| formula | space group | system | method | remark | result |
|---|---|---|---|---|---|
| ScAlN2 | P3m1, no. 156 | +3% biaxial strain parallel to (0001) | DFT (PBE) | - | lowest q = 0 optical phonon frequency ν_opt (minus sign if imaginary) 228.9 cm^-1; average high-frequency dielectric constant 5.966 |
| GeSSe | P2/m, no. 10 | - | optB88-vdW | - | lowest q = 0 optical phonon frequency ν_opt (minus sign if imaginary) 78.41 cm^-1 |
| ReO3-type tungsten trioxide | - | +2.4% uniaxial deformation along [111] | DFT (PBE) | - | lowest q = 0 optical phonon frequency ν_opt (minus sign if imaginary) -320.7 cm^-1 |
| BiSbSeTe2 | - | two-dimensional crystal, both in-plane lattice constants changed by +1.5% | WC | - | lowest q = 0 optical phonon frequency ν_opt (minus sign if imaginary) 43.26 cm^-1 |
| CdCl2 | R-3m | +1.5% biaxial strain in the (0001) plane | PET-OMat-S+D3(BJ) (machine-learned potential) | - | lowest q = 0 optical phonon frequency ν_opt (minus sign if imaginary) 125.0 cm^-1 |
| iron monophosphide | P63/mmc, no. 194 | - | MACE-MPA-0 (machine-learned potential) | doubtful: it relaxed to a cell whose proportions differ from the given one's by over 8% | lowest q = 0 optical phonon frequency ν_opt (minus sign if imaginary) 193.8 cm^-1 |
| Hf2ZrTiO8 | P-42m, no. 111 | +1.5% biaxial strain parallel to (001) | PET-OMat-S (machine-learned potential) | - | lowest q = 0 optical phonon frequency ν_opt (minus sign if imaginary) 92.76 cm^-1 |
| Hf2TiC3 | P-3m1, no. 164 | - | PET-OMAD-S (machine-learned potential) | - | lowest q = 0 optical phonon frequency ν_opt (minus sign if imaginary) 115.5 cm^-1 |